r2SCAN meta-GGA run on Sc5W2C7 (Cmmm) finished: volume per atom = 13 Å³/atom
r2SCAN+U run on Mn7O12 (#204) finished: elastic stiffness C11 = 324 GPa, elastic stiffness C12 = 148 GPa, elastic stiffness C44 = 91.3 GPa
r2SCAN meta-GGA run on Mn2Au5 (#12) finished: elastic stiffness C44 = 65.0 GPa, elastic stiffness C55 = 35.2 GPa, elastic stiffness C66 = 60.9 GPa, elastic stiffness C15 = -0.1 GPa, elastic stiffness C25 = -4.5 GPa, elastic stiffness C35 = 2.4 GPa
r2SCAN meta-GGA run on BaAu2ZnGa (#119) finished: shortest Au–Ga distance = 2.63 Å, shortest Au–Zn distance = 2.63 Å, shortest Ba–Au distance = 3.54 Å